Calculated properties

## rhombohedral Ta3C2N [R32]
MACE-MPA-0 (machine-learned potential) results
bulk modulus: 313 GPa